First-principles data

AlHCl2* dissociation to AlCl2* + H* at the (111) surface of iridium; rev-vdW-DF2 (remark: this method puts whole depositions too far uphill; a bond is so stretched that an adsorbate may be little more than its pieces); reaction energy at infinite separation of the adsorbed species 0.09 eV
the aqueous cleavage of the Si-O bond of Si(OSiH3)F2-OSiH3 (a cluster model of SiO2) by water (helped by ethylenediamine), 3 further explicit waters, etchant at 1 mol/L, associative path; ωB97M-V/C-PCM//B3LYP-D4 (remark: this method missed its lab check; in ωB97M-V/SMD it lies below a neighboring minimum, so is no barrier from that side); Gibbs free energy change at 25 °C from the isolated reactants to the third transition state (transfer of hydrogen) -11.4 kJ mol⁻¹
BuOH adsorbed on dried amorphous SiO2, with strained, exposed Si and 1.4 free OH per nm², 0.69 intact molecules per nm²; RPBE-D3//r2SCAN+rVV10 (remark: the same calculation in r2SCAN+rVV10 missed its lab check; one small patch, and a learned potential made the glass; the surface is metastable, as it has a lower form); binding energy to the surface (negative if bound) -1.37 eV
a Ge dangling bond (backed by two Ge and one O) with added F near the interface of Al2O3 on Ge(001), 0.8 Å into the Ge from interface 1, the upper (001) face of Ge against Al2O3; HSE (remark: one site in one model; the passivant also bonds to other atoms); total spin moment in charge state 0 0.00 μB; shortest interatomic distance from the F atom to a bonded neighbour, Ge, charge state 0 1.835 Å; Q(F) from IAO analysis, charge state 0 -0.47 e
zinc-blende Ge0.5Si0.5 (F-43m, no. 216), C(Si), ordered approximant, 1×10²⁶ neutral defects/m³; HSE06 (partly with r2SCAN force constants) + T-matrix and Boltzmann transport (remark: the same calculation in r2SCAN missed its lab check; the real, disordered material conducts heat much less well); lattice contribution to the thermal conductivity at 200 K 138 W/(m K); lattice contribution to the thermal conductivity at 400 K 71.5 W/(m K); lattice contribution to the thermal conductivity at 600 K 49.5 W/(m K)
a Si dangling bond (backed by one Ge, one O and one Si) near the interface of SiO2 on Si0.5Ge0.5(001) strained to Si, 0.7 Å into the Si0.5Ge0.5 from interface 2, total charge 0, reaction: Si• + H2 → Si-H + H; RPBE + transition-state theory with a kT/h prefactor (remark: one path at one site in one model; the released atom ends up bonded, not free; the same calculation in HSE06 missed its lab check); log10(k_forward [s⁻¹]), ZPE included, at 125 °C 10.3; log10(k_forward [s⁻¹]), ZPE included, at 400 °C 11.6
lanthanum-doped wurtzite GaN (8.33% of cation sites), (0001) film, ε_xx = ε_yy = -2%, single SQS cell (Ga44La4N48); GGA-PBEsol (remark: not checked against measurements); square of the thickness-mode electromechanical coupling factor k_t 1.1 %
a-InGaZnO4, O atom (bonded to 2 In and 1 Ga; 3.43 Å from the defect) at interstitial H (charge -1; as H on metal; nearest metals In at 1.9 Å, In at 2.0 Å, Ga at 3.2 Å, Ga at 3.3 Å and Ga at 3.4 Å); HSE06 on r2SCAN geometries (remark: such values missed their lab check; a learned potential made the glass; usually not the lowest form at this charge; includes a lasting rearrangement of the glass); C_Q(¹⁷O) 6.48 MHz
gas-phase reaction Al(CH3)ClI → AlCl + CH3I; optB88-vdW//PBE0-D3(BJ) (remark: the same calculation in ωB97M-V missed its lab check on main-group barriers); activation enthalpy ΔH‡ at 298 K, one step 338.9 kJ mol⁻¹
Re substituting for Mo at the Σ5 (310)[001] symmetric tilt grain boundary in bcc Mo, one Re atom per 0.31 nm² of boundary, pulled along its normal at 0 K with the lateral lattice held, 52-site bicrystal 5.2 Å across at its narrowest with boundaries 13 Å apart; GGA-PBEsol (remark: not checked against measurements; usually a few % past an instability); theoretical tensile strength (peak normal stress) 29.4 GPa
N on O's site in amorphous In-Ga-Zn oxide (In:Ga:Zn = 10:1:1), at an O site originally bonded to In at 2.09 Å, In at 2.15 Å, In at 2.26 Å, In at 2.42 Å; DD-PBE0 (remark: a learned potential made the glass; not checked against measurements, and a related check on crystals missed; one site in one model; includes a lasting rearrangement of the glass); charge-state transition level (+/−) under the CBM 0.70 eV; charge-state transition level (+/−) referenced to the VBM 2.02 eV
adsorbed B atom on NiSi(111) with mixed Ni–Si termination; RPBE//rev-vdW-DF2 (remark: the same calculation in rev-vdW-DF2 missed its lab check); formation energy with BH3(g) and H2(g) as reference states -0.80 eV
monoclinic hafnium(IV) oxide, H(i)-V(O) pair, charge -2, spin 1/2, on the O site with 4 Hf at a mean 2.20 Å, about C1 symmetry, nucleus: Hf with 6 O at 2.06 to 2.26 Å, 3.38 Å from the atom with the most spin; HSE (remark: hardly checked against measurements for such a metal; the orbital term is left out, and may be large; the isotropic part lacks core polarization); ¹⁷⁷Hf Fermi contact hyperfine interaction 84.5 MHz; ¹⁷⁷Hf anisotropic hyperfine parameter b (A∥ = a + 2b) 6.68 MHz
Ta2N (P-3m1); GGA-PBEsol; a-axis lattice constant 3.078 Å; c-axis length 4.824 Å; vs measured: a = 3.048, c = 4.918 Å (Mo2C type, pseudohexagonal)
Ta:HfO2, tetragonal P42/nmc, 12.5% cation-site substitution with 3.12% cation-site vacancies as charge compensation, no applied stress, one SQS realization with cell contents Hf27Ta4O64; r2SCAN+rVV10 (remark: the tetragonal cell is distorted, and is tetragonal only on average); Born effective charge Z* of Ta (average) 6.29 e; Born effective charge Z* of Hf (average) 5.26 e; Born effective charge Z* of O (average) -2.61 e
amorphous multicomponent oxide with In, Ga and Zn cations in a mole ratio of 4:1:1, O atom (of those within 4 Å) whose 1s level changes most at an O vacancy holding one H (charge +1); r2SCAN ΔSCF (remark: not checked against measurements; a learned potential made the glass; some sites include a lasting rearrangement of the glass); O 1s binding energy shift scatter (1σ, 12 sites) 0.31 eV
the gas-phase dissociative ionization e⁻ + Bi(SH) → Bi⁺ + SH + 2 e⁻; CCSD(T)//ωB97X-D3(BJ) (remark: not checked against measurements; an atom's spin-orbit lowering may be too small); thermochemical reaction threshold ΔE(0 K) 9.43 eV
LaF3 surface with (0001) orientation, reaction La* + F* + SiBr4(g) → LaBr* + SiFBr3(g) at a top La atom (originally bonded to 9 F), 1.33 nm^2 surface supercell; ωB97M-V//r2SCAN+rVV10 (remark: not checked against measurements); energy of reaction for ligand uptake -0.83 eV
H interstitial in 1:3:6 (In:Ga:Zn) amorphous In-Ga-Zn oxide, 154-atom supercell, sample 1; r2SCAN + transition-state theory (remark: a learned potential made the glass; not checked against measurements); proton/deuteron diffusivity ratio (100 °C) 2.2; proton/deuteron diffusivity ratio (200 °C) 1.8; proton/deuteron diffusivity ratio (300 °C) 1.6; proton/deuteron diffusivity ratio (400 °C) 1.5
gaseous SiCp, name: (cyclopentadienyl)silicon; B2GP-PLYP-D3(BJ)//ωB97X-D3(BJ) (remark: not checked against measurements); vertical IE 5.84 eV; adiabatic ionization energy 4.94 eV
SiH3Cl adsorbed on the (110) facet of tetragonal-phase MoSi2 terminated by molybdenum and silicon; rev-vdW-DF2; ΔZPE of adsorption -0.01 eV; net charge of the adsorbed species by Bader analysis -0.56 e; change in work function due to adsorption of one adsorbate per 1.25 nm² 0.24 eV; largest harmonic frequency of the adsorbed species 2125 cm^-1
isolated neutral Mg–Tc atom pair, lowest state found, E(AB) − E(A) − E(B); scalar-relativistic MP2 (remark: not checked against measurements; less sure, as one determinant describes the pair poorly); interatomic potential energy U(r) at r = 0.7 Å 340.9 eV; interatomic potential energy U(r) at r = 0.9 Å 143.7 eV
gaseous SnCl2(NH2)2, name: diamidodichlorotin; ωB97X-D3(BJ); centre-to-ligand Sn–Cl distance 2.309 Å; centre-to-ligand Sn–N distance 1.988 Å; angle between two Sn–Cl bonds 106 deg; smallest Cl–Sn–N valence angle 105 deg; maximum Cl–Sn–N valence angle 116 deg; angle between two Sn–N bonds 110 deg
InP (indium monophosphide) (P6_3mc, no. 186), shear displacement by [0001] across the (10-10) plane, interplanar spacing 2.41 Å at the slip plane; r²SCAN; magnitude of the slip vector 6.846 Å